DFT results

NbV2CrN4 in Cmmm was studied in PET-OMat-S (machine-learned potential), where its bulk elastic modulus equals 252 GPa.

Within r²SCAN, Ca3Al3Ge2NbO14 in P321 (lattice fixed to that of Ca3Al3Si2NbO14) is found to have a bulk elastic modulus of 125 GPa.

Within PET-OMAD-S (machine-learned potential), Cd5S2Se2Te in C2/m is found to have a bulk elastic modulus of 62 GPa.

Within LDA, CrRh2Ni9 in P4/mmm (remark: doubtful) is found to have a bulk elastic modulus of 267 GPa.

Within HSE06, Au5Al in P4/mmm (remark: doubtful: it relaxed to a cell whose proportions differ from the given one's by over 8%) is found to have a bulk elastic modulus of 142 GPa.

Within EAM (force field), Pt2NiAgAl8 in P2/m is found to have a bulk elastic modulus of 121 GPa.

Within PET-OMat-S (machine-learned potential), Ti2TaFe in I4/mmm is found to have a bulk elastic modulus of 150 GPa.

Hg3MgSe2Te2 in R3m was studied in PET-OMat-S (machine-learned potential), where its bulk elastic modulus equals 37 GPa.